{"formula": "Hf6CoGa2", "sg": "P-62m", "xc": "r2SCAN", "heat of formation [eV/atom]": -0.39}
{"formula": "La2AsTe", "sg": "P6_3/mmc", "xc": "r2SCAN", "heat of formation [eV/atom]": -1.88}
{"formula": "NaZnP", "sg": "P2_13", "xc": "HSEsol", "calculated direct band gap [eV]": 2.22, "density [g/cc]": 3.21, "E_hull (compound itself excluded from the hull) [meV per atom]": 78}
{"formula": "RbMn2S2", "sg": "I4/mmm", "xc": "PBE", "largest site-resolved magnetic moment [Bohr magnetons]": 3.03, "saturation magnetization [T]": 0.00, "ferromagnetic stabilization energy relative to the lowest competing magnetic order [meV per magnetic atom]": -253}
{"formula": "K2Mo4O13", "sg": "P-1", "xc": "DD-r2SCANH with spin-orbit coupling", "Eg^dir − Eg (DD-r2SCANH) [eV]": 0.05}
{"formula": "LiTi2O3", "sg": "Immm", "xc": "r2SCAN", "largest site-resolved magnetic moment [Bohr magnetons]": 0.60, "saturation magnetization [T]": 0.00, "unsigned degree of spin polarisation at EF [%]": 0.0, "ferromagnetic stabilization energy relative to the lowest competing magnetic order [meV per magnetic atom]": -44.7}
{"formula": "NiPtAl4", "sg": "R-3m", "xc": "r2SCAN", "calculated band gap [eV]": 0.00}
{"formula": "TaBO4", "sg": "I41/a", "xc": "HSE06", "calculated direct band gap [eV]": 4.92}
{"formula": "CuBS2", "sg": "R-3m", "xc": "r2SCANh", "volume per atom [Å3/atom]": 12.4}
{"formula": "SrCaMgIrO6", "sg": "P1", "xc": "r2SCAN", "largest site-resolved magnetic moment [Bohr magnetons]": 1.11, "saturation magnetization [T]": 0.00, "ferromagnetic stabilization energy relative to the lowest competing magnetic order [meV per magnetic atom]": -70}
{"formula": "CsNaZnCl4", "sg": "I-4", "xc": "r2SCANh", "heat of formation [eV/atom]": -1.87}
{"formula": "CsTe", "sg": "Pm-3m", "xc": "PBE", "density [g/cc]": 4.46, "E_hull (compound itself excluded from the hull) [meV per atom]": 331, "cohesive energy (E_coh) [eV/atom]": 2.13, "total DOS at the Fermi energy [per eV per atom]": 0.79}
{"formula": "Li3Ti4O9", "sg": "Cm", "xc": "r2SCAN", "largest site-resolved magnetic moment [Bohr magnetons]": 0.20, "saturation magnetization [T]": 0.01, "unsigned degree of spin polarisation at EF [%]": 31, "ferromagnetic stabilization energy relative to the lowest competing magnetic order [meV per magnetic atom]": 10}
{"formula": "RbBrO3", "sg": "R3m", "xc": "G0W0 with the Bethe-Salpeter equation (from r2SCAN)", "calculated G0W0+BSE optical gap [eV]": 5.39, "G0W0-BSE energy of the first direct exciton [eV]": 5.39, "calculated binding energy of the exciton associated with the optical gap [eV]": 1.38}
{"formula": "LiWS2", "sg": "F-43m", "xc": "r2SCAN", "K0 [GPa]": 103}
{"formula": "NiPd2F6", "sg": "P4_2/mnm", "xc": "r2SCAN", "heat of formation [eV/atom]": -1.68}
{"formula": "BaHfWO6", "sg": "P312", "xc": "r2SCAN", "volume per atom [Å3/atom]": 15.8}
{"formula": "CuFeO2F", "sg": "Pnma", "xc": "r2SCAN", "density [g/cc]": 5.30, "E_hull (compound itself excluded from the hull) [meV per atom]": 106, "cohesive energy (E_coh) [eV/atom]": 4.48}
{"formula": "NiRh2", "sg": "Immm", "xc": "PBE", "net magnetic moment μ [μ_B/atom]": 0.00}
{"formula": "Y3SiTe6", "sg": "P-1", "xc": "r2SCAN+rVV10", "volume per atom [Å3/atom]": 33.9}
{"formula": "TlPbXeF3", "sg": "P4/nmm", "xc": "r2SCAN+rVV10", "shear modulus μ [GPa]": 9, "Young's modulus of elasticity [GPa]": 22}
{"formula": "LaThPS3", "sg": "Pc", "xc": "r2SCAN", "heat of formation [eV/atom]": -1.97}
{"formula": "ZnGa2S4", "sg": "P-42m", "xc": "r2SCAN", "volume per atom [Å3/atom]": 20.7}
{"formula": "Cs2Mn3Te4", "sg": "Ibam", "xc": "r2SCAN", "heat of formation [eV/atom]": -0.97}
{"formula": "Cs2TcMnAs2", "sg": "Pccm", "xc": "r2SCAN+rVV10", "heat of formation [eV/atom]": -0.44}
{"formula": "SrCrRhO4", "sg": "P2_1/m", "xc": "r2SCAN+U", "density [g/cc]": 5.59, "E_hull (compound itself excluded from the hull) [meV per atom]": 14}
{"formula": "CsNaBiF7", "sg": "R3m", "xc": "HSEsol", "volume per atom [Å3/atom]": 16.9}
{"formula": "LiThRhSn", "sg": "F-43m", "xc": "r2SCAN", "volume per atom [Å3/atom]": 19.9}
{"formula": "Zr3Pt3Sb4", "sg": "I-43d", "xc": "r2SCAN", "volume per atom [Å3/atom]": 21.1}
{"formula": "ordered Rb0.5Na0.5InTe2", "sg": "P4/mcc", "xc": "r2SCAN+rVV10", "density [g/cc]": 5.30, "cohesive energy (E_coh) [eV/atom]": 2.97}
{"formula": "FeWCl7", "sg": "Ama2", "xc": "r2SCAN+rVV10", "heat of formation [eV/atom]": -1.09}
{"formula": "Nb3Ir", "sg": "Pm-3n", "xc": "r2SCAN", "net magnetic moment μ [μ_B/atom]": 0.00}